## RhAl deposition by thermal ALD with successive Rh(C5H7O2)3, AlCl3 and H2 exposures on RhAl(110) (mixed Al/Rh termination), doses: 10 Pa for 2 s then 100 Pa for 10 s then 100 Pa for 10 s, with 5 s purges, acac: acetylacetonate
a mean-field microkinetic model on RPBE//rev-vdW-DF2 (worse than guessing on published processes) results
remark: this model missed its lab check; the model has no sink for the precursor's carbon, so any that stays limits growth; no growth of RhAl; that may be false, as this functional puts deposition too far uphill
net Al deposition per ALD cycle at 100 °C: 0.00 atoms/nm²
net Rh deposition per ALD cycle at 100 °C: 0.00 atoms/nm²
net Al deposition per ALD cycle at 200 °C: 0.00 atoms/nm²
net Rh deposition per ALD cycle at 200 °C: 0.00 atoms/nm²
net Al deposition per ALD cycle at 300 °C: 0.00 atoms/nm²
net Rh deposition per ALD cycle at 300 °C: 0.00 atoms/nm²

## fluorinated wurtzite ZnO(0001), with 5.6 bridging F per nm², after adsorbing 1.8 HF per nm², removal of one surface atom as ZnF2(g), 1.08 nm² cell
r²SCAN+rVV10 results
remark: not checked against measurements; a rebuilt layer, which a real surface needn't reach; an upper bound; the polar slab has an unscreened field
ΔE_removal at the most favorable site found, with any ligands drawn from the surface: 4.24 eV

## gas-phase reaction In(dmp)3 → In(dmp)2 + dmp, dmp: 3-dimethylaminopropyl
r²SCAN-D4//PBE0-D3(BJ) results
remark: not checked against measurements
bond dissociation enthalpy (BDE) at 298 K: 238.9 kJ/mol

## Ru on Hf's site in a stack of amorphous HfO2 between Ru(0001) electrodes, 2.1 Å from the electrode's outer plane at interface 1, at a site bonded to 5 O + 3 Ru, 10.5×10¹³ per cm²
LAK results
remark: one site in one model; includes another atom's leaving its site
Bader electron transfer from the defect to the electrode: -1.17
qB(Ru), the net Bader charge: 0.81 e